Calculated properties

Q: What does HSE give for La₂CI₂ (space group #166)?
A: The theoretical smallest direct gap is 0.95 eV.

Q: What does r2SCAN+rVV10 give for CuSeO₄ (space group #11)?
A: The volumetric mass density is 4.81 g/cm3, the energy relative to the most stable decomposition products is 10 meV/atom and the cohesive energy E_c is 3.76 eV/atom.

Q: What does GGA-PBE give for Ti₃TaSn₂B₄ (titanium tantalum tin boride) (space group #187)?
A: The formation energy from the elements is -0.7 eV/atom.

Q: What does GGA-PBE give for SrRh (space group Pm-3m)?
A: The formation energy from the elements is 0.0 eV/atom.

Q: What does r2SCAN+rVV10 give for TlC₁₉F₅ (space group #1) (spin-paired calculation)?
A: The volume per atom is 11 Å³ per atom.

Q: What does r2SCAN+rVV10 give for CaRu₄P₄ (calcium ruthenium phosphide) (space group #65)?
A: The net magnetic moment μ is 0.0 μB/atom.

Task: estimate the r2SCAN+rVV10 result for CsMgNbO₄ (cesium magnesium niobium oxide) (space group #216).
Answer: net magnetic moment μ 0.0 μB/atom

Q: What does HSE give for KIO₃ (space group #161)?
A: The theoretical smallest direct gap is 4.34 eV and the volumetric mass density is 3.85 g/cm3.
Experiment gives KIO3 (P1) an optical gap of 4.02 eV (single crystal, 298 K, optical absorption edge) and a density of 3930 kg/m³ (305 K).